{"compound": "Y2TeSeH2", "space_group": "#187", "method": "TASK", "reciprocal of the direction-averaged inverse hole effective mass [m0]": 0.265}
{"compound": "Na2CdSnSe3S", "space_group": "#1", "method": "PBEsol", "reciprocal of the direction-averaged inverse hole effective mass [m0]": 0.512, "shear modulus (VRH average) [GPa]": 6.42, "polycrystalline Young's modulus (Hill) [GPa]": 17.67, "Γ-point frequency of the computational cell's topmost phonon branch [cm⁻¹]": 328.8, "Na2CdSnS4–Na2CdSnSe4 mixing energy (I-4 endmembers as reference) [meV atom⁻¹]": 0.445, "ν_VRH": 0.375}
{"compound": "Hg2Te2SeS3", "space_group": "#8", "method": "r2SCAN+D3(BJ)", "reciprocal of the direction-averaged inverse hole effective mass [m0]": 0.799, "Γ-point frequency of the computational cell's topmost phonon branch [cm⁻¹]": 338.5}
{"compound": "SrTiIrGa", "space_group": "#216", "method": "PBEsol", "reciprocal of the direction-averaged inverse hole effective mass [m0]": 0.395, "shear modulus (VRH average) [GPa]": 14.37, "polycrystalline Young's modulus (Hill) [GPa]": 41.43, "C11 [GPa]": 164.2, "C12 [GPa]": 94.34}
{"compound": "Sr2CaF6", "space_group": "#71", "method": "r2SCAN+D3(BJ)-ATM", "remark": "doubtful", "reciprocal of the direction-averaged inverse hole effective mass [m0]": 2.513}
{"compound": "HgZn3Te3S", "space_group": "#8", "method": "r2SCAN+D3(BJ)", "reciprocal of the direction-averaged inverse hole effective mass [m0]": 0.257, "HgZn3S4–HgZn3Te4 mixing energy (Cm endmembers as reference) [meV atom⁻¹]": 40.30}
{"compound": "Zn2SeTe", "space_group": "#156", "method": "r²SCAN", "reciprocal of the direction-averaged inverse hole effective mass [m0]": 0.278}
{"compound": "LiLa2NbO6", "space_group": "R3", "method": "optB86b-vdW", "reciprocal of the direction-averaged inverse hole effective mass [m0]": 1.403}
{"compound": "Mg3CdS3Se", "space_group": "#8", "method": "TASK", "reciprocal of the direction-averaged inverse hole effective mass [m0]": 0.769}
{"compound": "CdSnSSe", "space_group": "P-6m2", "method": "mBEEF", "remark": "doubtful: the gap is so narrow that the bands may be inverted", "reciprocal of the direction-averaged inverse hole effective mass [m0]": 0.318}
{"compound": "LiCuIn2Te3Se", "space_group": "#8", "method": "r²SCAN", "reciprocal of the direction-averaged inverse hole effective mass [m0]": 0.294, "Γ-point frequency of the computational cell's topmost phonon branch [cm⁻¹]": 347.6, "LiCuIn2Te4–LiCuIn2Se4 mixing energy (I-42m endmembers as reference) [meV atom⁻¹]": 7.106}
{"compound": "HfGeO4 (hafnium germanate)", "space_group": "#31", "method": "PBEsol", "reciprocal of the direction-averaged inverse hole effective mass [m0]": 1.765, "shear modulus (VRH average) [GPa]": 112.1, "polycrystalline Young's modulus (Hill) [GPa]": 288.2, "ν_VRH": 0.286, "longitudinal acoustic velocity (polycrystalline average) [km/s]": 6.846}
{"compound": "CsBe4P3", "space_group": "P4/mmm", "method": "TASK", "reciprocal of the direction-averaged inverse hole effective mass [m0]": 0.349}
{"compound": "Na2SrPbCl6", "space_group": "#146", "method": "PBEsol", "remark": "doubtful", "reciprocal of the direction-averaged inverse hole effective mass [m0]": 7.982}
{"compound": "K3Na3H4F2", "space_group": "Cm", "method": "r2SCAN+D3(BJ)", "reciprocal of the direction-averaged inverse hole effective mass [m0]": 5.627}
{"compound": "Pb6ZnS2Se5", "space_group": "#160", "method": "r²SCAN", "reciprocal of the direction-averaged inverse hole effective mass [m0]": 0.810}